Computed values

the 180° domain wall on (21-30) in wurtzite InN (an IDB* with a kink every 2½ cells, whose step moves those kinks, at -4% biaxial strain across the polar axis) was studied in r2SCAN+rVV10 (remark: one structure has almost no gap), where its mean bond length of In (inside a domain) equals 2.124 Å, its mean bond length of In (at the wall) equals 2.115 Å and its mean bond length of In (at the moving wall's transition state) equals 2.111 Å.